DFT results

TlFe2Se2 (I4/mmm), Cu_{Fe}, 1/10 substitution
functional: MACE-MPA-0 (machine-learned potential)
substitution energy: -0.07 eV

VAs4 (C2/c)
functional: r2SCAN+SOC
density of states within about 0.4 eV of the Fermi level: 0.474 states/eV per atom

ordered GaP0.5Sb0.5 (P1), V_{Sb}^× (site 1 of 3), cell size N_atoms = 24
functional: HSE06
calculated gap between filled and empty levels: 0.000 eV

Pd3Bi (Pmma), Si substituting for Bi (site 2 of 2), 1 in 8
functional: r²SCAN
lattice constant a: 9.326 Å
lattice constant b: 6.116 Å
lattice constant c: 4.770 Å
mean distance from the doped site to its 12 nearest neighbours: 2.760 Å
change in volume per atom: -1.508 %

Al3In3P5As (P1), V_{P}^× (site 2 of 5), 24-atom supercell, elemental reference states
functional: GGA-PBEsol
defect formation energy: 2.86 eV

NbBe3 (R-3m), Hf_{Nb} (16-fold site), 1/12 substitution
functional: r²SCAN
remark: doubtful: the average over energy may be far from the value at the Fermi level itself, and can even change the other way
density of states within about 0.4 eV of the Fermi level: 0.302 states/eV per atom

Sc2S3 (scandium(III) sulfide) (Fddd), Y_{Sc} (site 1 of 2), 1/16 substitution
functional: DD-r2SCANH
calculated widest gap near the Fermi level: 2.239 eV
calculated gap between filled and empty levels: 2.239 eV
experimental value: undoped Sc2S3 (Fddd): band gap = 2.8 eV

In4Pd2Rh (I4/mmm), Rh_{In}^×, 28-atom supercell, elemental reference states
functional: HSE06
remark: doubtful: it includes the strain energy of another functional's geometry
defect formation energy: 0.56 eV

Lu2W3O12 (lutetium tungstate) (C2/c)
functional: HSE06
median energy of the optical transitions: 9.665 eV

Pd5Ag (P4/mmm)
functional: r2SCAN+D3(BJ)
density of states within about 0.4 eV of the Fermi level: 1.373 states/eV per atom

Sn2F3Cl (P2_13), V_{Sn}^× (site 1 of 2), 24-atom supercell, elemental reference states
functional: r²SCAN
defect formation energy: 2.53 eV

PtBiSe (P213), (001) surface, 9.7 Å film
functional: MS-PBEl
density of states within about 0.2 eV of the Fermi level: 0.408 states/eV per atom